binary-encounter-Bethe (BEB) theory on Hartree-Fock orbitals with an ωB97M-V threshold predicts that gaseous NbO2 (name: niobium dioxide) (remark: not checked against measurements; Hartree-Fock's electronic state may differ from DFT's) has a total electron-impact ionization cross section at 50 eV of 6.72 Å², a total electron-impact ionization cross section at 70 eV of 7.26 Å², a total electron-impact ionization cross section at 100 eV of 7.28 Å², a total electron-impact ionization cross section at 200 eV of 6.09 Å², a total electron-impact ionization cross section at 500 eV of 3.75 Å² and a total electron-impact ionization cross section at 1000 eV of 2.32 Å².

binary-encounter-Bethe (BEB) theory on Hartree-Fock orbitals with an ωB97M-V threshold gives gaseous Hf(NMe2) (name: (dimethylamido)hafnium) (remark: not checked against measurements; Hartree-Fock's electronic state may differ from DFT's) a total electron-impact ionization cross section at 50 eV of 13.9 Å², a total electron-impact ionization cross section at 70 eV of 14.0 Å², a total electron-impact ionization cross section at 100 eV of 13.2 Å², a total electron-impact ionization cross section at 200 eV of 10.1 Å², a total electron-impact ionization cross section at 500 eV of 5.79 Å² and a total electron-impact ionization cross section at 1000 eV of 3.48 Å².

binary-encounter-Bethe (BEB) theory on Hartree-Fock orbitals with an ωB97M-V threshold gives gaseous Ru(allyl)(CO) (name: (allyl)(carbonyl)ruthenium) (remark: not checked against measurements; Hartree-Fock's electronic state may differ from DFT's) a total electron-impact ionization cross section at 50 eV of 14.9 Å², a total electron-impact ionization cross section at 70 eV of 15.8 Å², a total electron-impact ionization cross section at 100 eV of 15.6 Å², a total electron-impact ionization cross section at 200 eV of 12.7 Å², a total electron-impact ionization cross section at 500 eV of 7.62 Å² and a total electron-impact ionization cross section at 1000 eV of 4.66 Å².

binary-encounter-Bethe (BEB) theory on Hartree-Fock orbitals with an ωB97M-V threshold gives gaseous RhCp(C2H4)(CO) (name: carbonyl(cyclopentadienyl)(ethylene)rhodium) (remark: not checked against measurements; Hartree-Fock's electronic state may differ from DFT's) a total electron-impact ionization cross section at 50 eV of 21.7 Å², a total electron-impact ionization cross section at 70 eV of 23.3 Å², a total electron-impact ionization cross section at 100 eV of 23.0 Å², a total electron-impact ionization cross section at 200 eV of 18.7 Å², a total electron-impact ionization cross section at 500 eV of 11.2 Å² and a total electron-impact ionization cross section at 1000 eV of 6.86 Å².

binary-encounter-Bethe (BEB) theory on Hartree-Fock orbitals with an ωB97M-V threshold predicts that gaseous VI (name: vanadium monoiodide) (remark: not checked against measurements; its ionization threshold is unsure; Hartree-Fock's electronic state may differ from DFT's) has a total electron-impact ionization cross section at 50 eV of 9.97 Å², a total electron-impact ionization cross section at 70 eV of 9.67 Å², a total electron-impact ionization cross section at 100 eV of 8.84 Å², a total electron-impact ionization cross section at 200 eV of 6.55 Å², a total electron-impact ionization cross section at 500 eV of 3.71 Å² and a total electron-impact ionization cross section at 1000 eV of 2.23 Å².

binary-encounter-Bethe (BEB) theory on Hartree-Fock orbitals with an ωB97M-V threshold predicts that gaseous GaHMe (name: hydrido(methyl)gallium) (remark: not checked against measurements) has a total electron-impact ionization cross section at 50 eV of 6.70 Å², a total electron-impact ionization cross section at 70 eV of 6.90 Å², a total electron-impact ionization cross section at 100 eV of 6.59 Å², a total electron-impact ionization cross section at 200 eV of 5.21 Å², a total electron-impact ionization cross section at 500 eV of 3.18 Å² and a total electron-impact ionization cross section at 1000 eV of 2.00 Å².

binary-encounter-Bethe (BEB) theory on Hartree-Fock orbitals with an ωB97M-V threshold predicts that gaseous InMe(Me-amd) (name: (N,N'-dimethylacetamidinato)(methyl)indium) (remark: not checked against measurements) has a total electron-impact ionization cross section at 50 eV of 19.9 Å², a total electron-impact ionization cross section at 70 eV of 21.2 Å², a total electron-impact ionization cross section at 100 eV of 20.7 Å², a total electron-impact ionization cross section at 200 eV of 16.7 Å², a total electron-impact ionization cross section at 500 eV of 9.99 Å² and a total electron-impact ionization cross section at 1000 eV of 6.12 Å².

binary-encounter-Bethe (BEB) theory on Hartree-Fock orbitals with an ωB97M-V threshold predicts that gaseous BH(NEtMe) (name: (ethylmethylamido)hydridoboron) (remark: not checked against measurements) has a total electron-impact ionization cross section at 50 eV of 11.7 Å², a total electron-impact ionization cross section at 70 eV of 12.4 Å², a total electron-impact ionization cross section at 100 eV of 12.1 Å², a total electron-impact ionization cross section at 200 eV of 9.54 Å², a total electron-impact ionization cross section at 500 eV of 5.58 Å² and a total electron-impact ionization cross section at 1000 eV of 3.38 Å².

binary-encounter-Bethe (BEB) theory on Hartree-Fock orbitals with an ωB97M-V threshold gives gaseous CI3 (name: triiodomethyl radical) (remark: not checked against measurements) a total electron-impact ionization cross section at 50 eV of 17.0 Å², a total electron-impact ionization cross section at 70 eV of 16.8 Å², a total electron-impact ionization cross section at 100 eV of 15.4 Å², a total electron-impact ionization cross section at 200 eV of 11.2 Å², a total electron-impact ionization cross section at 500 eV of 6.17 Å² and a total electron-impact ionization cross section at 1000 eV of 3.64 Å².

binary-encounter-Bethe (BEB) theory on Hartree-Fock orbitals with an ωB97M-V threshold gives gaseous Ir(CO)(PMe3) (name: carbonyl(trimethylphosphine)iridium) (remark: not checked against measurements; Hartree-Fock's electronic state may differ from DFT's) a total electron-impact ionization cross section at 50 eV of 20.3 Å², a total electron-impact ionization cross section at 70 eV of 21.3 Å², a total electron-impact ionization cross section at 100 eV of 20.7 Å², a total electron-impact ionization cross section at 200 eV of 16.5 Å², a total electron-impact ionization cross section at 500 eV of 9.74 Å² and a total electron-impact ionization cross section at 1000 eV of 5.91 Å².

binary-encounter-Bethe (BEB) theory on Hartree-Fock orbitals with an ωB97M-V threshold predicts that gaseous W(NH2) (name: amidotungsten) (remark: not checked against measurements; Hartree-Fock's electronic state may differ from DFT's; a ground state's spin is unsure) has a total electron-impact ionization cross section at 50 eV of 8.51 Å², a total electron-impact ionization cross section at 70 eV of 8.55 Å², a total electron-impact ionization cross section at 100 eV of 8.07 Å², a total electron-impact ionization cross section at 200 eV of 6.23 Å², a total electron-impact ionization cross section at 500 eV of 3.62 Å² and a total electron-impact ionization cross section at 1000 eV of 2.19 Å².

binary-encounter-Bethe (BEB) theory on Hartree-Fock orbitals with an ωB97M-V threshold predicts that gaseous Cu(NHMe) (name: (methylamido)copper) (remark: not checked against measurements; Hartree-Fock's electronic state may differ from DFT's) has a total electron-impact ionization cross section at 50 eV of 7.86 Å², a total electron-impact ionization cross section at 70 eV of 8.57 Å², a total electron-impact ionization cross section at 100 eV of 8.72 Å², a total electron-impact ionization cross section at 200 eV of 7.65 Å², a total electron-impact ionization cross section at 500 eV of 5.04 Å² and a total electron-impact ionization cross section at 1000 eV of 3.24 Å².

binary-encounter-Bethe (BEB) theory on Hartree-Fock orbitals with an ωB97M-V threshold predicts that gaseous Mg(NMe2)(OH) (name: (dimethylamido)(hydroxo)magnesium) (remark: not checked against measurements) has a total electron-impact ionization cross section at 50 eV of 11.9 Å², a total electron-impact ionization cross section at 70 eV of 12.6 Å², a total electron-impact ionization cross section at 100 eV of 12.2 Å², a total electron-impact ionization cross section at 200 eV of 9.74 Å², a total electron-impact ionization cross section at 500 eV of 5.73 Å² and a total electron-impact ionization cross section at 1000 eV of 3.47 Å².

binary-encounter-Bethe (BEB) theory on Hartree-Fock orbitals with an ωB97M-V threshold gives gaseous BMe(AsH3) (name: (arsine)(methyl)boron) (remark: not checked against measurements; a ground state's spin is unsure) a total electron-impact ionization cross section at 50 eV of 10.7 Å², a total electron-impact ionization cross section at 70 eV of 10.8 Å², a total electron-impact ionization cross section at 100 eV of 10.1 Å², a total electron-impact ionization cross section at 200 eV of 7.49 Å², a total electron-impact ionization cross section at 500 eV of 4.19 Å² and a total electron-impact ionization cross section at 1000 eV of 2.49 Å².

binary-encounter-Bethe (BEB) theory on Hartree-Fock orbitals with an ωB97M-V threshold predicts that gaseous TaCl(NH2) (name: amidochlorotantalum) (remark: not checked against measurements; Hartree-Fock's electronic state may differ from DFT's; a ground state's spin is unsure; spin-contaminated) has a total electron-impact ionization cross section at 50 eV of 10.7 Å², a total electron-impact ionization cross section at 70 eV of 11.0 Å², a total electron-impact ionization cross section at 100 eV of 10.5 Å², a total electron-impact ionization cross section at 200 eV of 8.18 Å², a total electron-impact ionization cross section at 500 eV of 4.74 Å² and a total electron-impact ionization cross section at 1000 eV of 2.86 Å².

binary-encounter-Bethe (BEB) theory on Hartree-Fock orbitals with an ωB97M-V threshold gives gaseous GeH2Et (name: ethyldihydridogermanium) (remark: not checked against measurements) a total electron-impact ionization cross section at 50 eV of 9.75 Å², a total electron-impact ionization cross section at 70 eV of 10.0 Å², a total electron-impact ionization cross section at 100 eV of 9.45 Å², a total electron-impact ionization cross section at 200 eV of 7.18 Å², a total electron-impact ionization cross section at 500 eV of 4.07 Å² and a total electron-impact ionization cross section at 1000 eV of 2.43 Å².